DFT results

At the GGA-PBEsol level, trigonal Sc<sub>3</sub>In<sub>5</sub>BAl<sub>3</sub>N<sub>12</sub> (space group P31m, trigonal) shows a conduction-band effective mass of 0.18 mₑ.
At the GGA-PBEsol level, monoclinic Y<sub>2</sub>Al<sub>4</sub>InGaN<sub>8</sub> (space group C2/m, monoclinic) shows a conduction-band effective mass of 0.21 mₑ.
At the LDA level, rhombohedral Ga<sub>6</sub>BiPO<sub>14</sub> (space group R3m, rhombohedral) shows a conduction-band effective mass of 0.52 mₑ.
At the r²SCAN level, PbZnO2 (space group P4mm) shows a conduction-band effective mass of 0.71 mₑ.